Simulation summary

With DD-PBE0 on HSE06 geometries, we obtain for Mg on Hf's site next to Y on Hf's site in monoclinic HfO2 (space group P21/c) (charge 0, spin 1/2, about C1 symmetry, nucleus: Hf with 7 O at 2.05 to 2.29 Å, 2.29 Å from the atom with the most spin) (remark: the isotropic part lacks core polarization) an isotropic hyperfine coupling constant of ¹⁷⁷Hf of -7.57 MHz and a ¹⁷⁷Hf dipolar HFC A_dip (A∥ = A_iso + 2A_dip) of 0.34 MHz. With DD-PBE0 on HSE06 geometries, we obtain for Sr substituting for Hf paired with W substituting for Hf in ZrHfO4 (space group No. 7) (polar orthorhombic phase, Hf and Zr in alternate (001) planes, charge -2, spin 1, about C1 symmetry, nucleus: Hf with 7 O at 2.04 to 2.24 Å, 3.47 Å from the atom with the most spin) (remark: hardly checked against measurements for such a metal; the isotropic part lacks core polarization) an isotropic hyperfine coupling constant of ¹⁷⁷Hf of 7.30 MHz and a ¹⁷⁷Hf dipolar HFC A_dip (A∥ = A_iso + 2A_dip) of 0.31 MHz.